Simulation summary

At the r²SCAN level, an isolated 1.12 nm thick (0001) slab of hexagonal rhenium (P6_3/mmc) (5-atomic-layer-thick film) (remark: not checked against measurements) shows an excess energy over the bulk crystal (0 K) of 0.467 eV/atom and an excess energy per nominal surface area (0 K) of 2.84 J/m².
According to r²SCAN, a freestanding 0.57-nm-diameter nanowire oriented along the [110] direction of cubic OsAl (Pm-3m) (8-atom Al4Os4 repeat unit) (remark: not checked against measurements; partly reconstructed from the ideal cut) has an excess energy over the bulk crystal (0 K) of 1.639 eV/atom and an excess energy per nominal surface area (0 K) of 2.77 J/m².